{"compound": "SrCl2 (110) [Fm-3m]/Ba3As14 (010) [P2_1/c] interface", "method": "r2SCAN+rVV10 with HSE06 band edges", "valence band offset E_v(SrCl2) − E_v(Ba3As14) [eV]": -2.89, "conduction band offset E_c(SrCl2) − E_c(Ba3As14) [eV]": 2.00}
{"compound": "BiF3 (101) [Pnma]/SrIn2P2 (0001) [P6_3/mmc] interface", "method": "r2SCAN+rVV10 with HSE06 band edges", "valence band offset E_v(BiF3) − E_v(SrIn2P2) [eV]": -4.47}
{"compound": "GdVO4 (100) [I4_1/amd]/InSe (0001) [R3m] interface", "method": "r2SCAN+rVV10 with HSE06 band edges", "remark": "4f levels left out", "valence band offset E_v(GdVO4) − E_v(InSe) [eV]": -2.98, "conduction band offset E_c(GdVO4) − E_c(InSe) [eV]": 0.35}
{"compound": "GaSb (110) [F-43m]/InAs (110) [F-43m] interface, fit 2", "method": "r2SCAN+rVV10 with HSE06 band edges", "remark": "this method missed its lab check", "valence band offset E_v(GaSb) − E_v(InAs) [eV]": 0.60, "conduction band offset E_c(GaSb) − E_c(InAs) [eV]": 0.92, "experimental value": "the interface of GaSb with InAs: valence band offset 0.5 eV (GaSb's edge is the higher), conduction band offset 0.92 eV (in size)"}
{"compound": "CdSe (11-20) [P6_3mc]/SrZnF4 (112) [I4_1/a] interface", "method": "r2SCAN+rVV10 with HSE06 band edges", "valence band offset E_v(CdSe) − E_v(SrZnF4) [eV]": 3.43, "conduction band offset E_c(CdSe) − E_c(SrZnF4) [eV]": -2.76}
{"compound": "SiO2 (100) [P4_12_12]/SnF3 (110) [Fm-3m] interface", "method": "r2SCAN+rVV10 with HSE06 band edges", "valence band offset E_v(SiO2) − E_v(SnF3) [eV]": -1.63, "conduction band offset E_c(SiO2) − E_c(SnF3) [eV]": 1.95}
{"compound": "CaSe (100) [Fm-3m]/AlSb (110) [F-43m] interface", "method": "r2SCAN+rVV10 with HSE06 band edges", "valence band offset E_v(CaSe) − E_v(AlSb) [eV]": -1.19, "conduction band offset E_c(CaSe) − E_c(AlSb) [eV]": 0.10}
{"compound": "MgIn2S4 (100) [Fd-3m]/GaP (100) [F-43m] interface", "method": "r2SCAN+rVV10 with HSE06 band edges", "valence band offset E_v(MgIn2S4) − E_v(GaP) [eV]": -1.18, "conduction band offset E_c(MgIn2S4) − E_c(GaP) [eV]": -0.66}
{"compound": "I-42d CaGeN2(110) on P212121 GeF2(100)", "method": "r2SCAN+rVV10 with HSE06 band edges", "valence band offset E_v(CaGeN2) − E_v(GeF2) [eV]": 1.75, "conduction band offset E_c(CaGeN2) − E_c(GeF2) [eV]": 0.62}
{"compound": "AlAs (110) [F-43m]/AgI (110) [F-43m] interface", "method": "r2SCAN+rVV10 with HSE06 band edges", "valence band offset E_v(AlAs) − E_v(AgI) [eV]": 0.04, "conduction band offset E_c(AlAs) − E_c(AgI) [eV]": -0.26}
{"compound": "GaAs (110) [F-43m]/Ga2AsP (112) [P-4m2] [zincblende (110)] interface, fit 2", "method": "r2SCAN+rVV10", "remark": "not checked against measurements", "valence band offset E_v(GaAs) − E_v(Ga2AsP) [eV]": 0.19, "conduction band offset E_c(GaAs) − E_c(Ga2AsP) [eV]": -0.27}
{"compound": "I-42d MgSiAs2(110) on I-42d AgInS2(110)", "method": "r2SCAN+rVV10 with HSE06 band edges", "remark": "this method missed its lab check", "valence band offset E_v(MgSiAs2) − E_v(AgInS2) [eV]": 0.47, "conduction band offset E_c(MgSiAs2) − E_c(AgInS2) [eV]": 0.77}